LDA gives Cd2MnI5Cl [Cm] (+3% uniaxial strain parallel to [100]) a cell volume per atom of 30.3 Å³ per atom.